wurtzite gallium nitride, (Mn_Ga–Sn_Ga) defect complex, charge 0, spin 5/2, about C1 symmetry, nucleus: Sn with 4 N at 2.00 to 2.05 Å, part of the defect, 3.24 Å from the atom with the most spin by r²SCAN on HSE06 geometries (remark: the isotropic part lacks core polarization) → isotropic component of the tin-119 hyperfine tensor -33.4 MHz, axial component b of the tin-119 hyperfine tensor (A∥ = A_iso + 2b) -1.17 MHz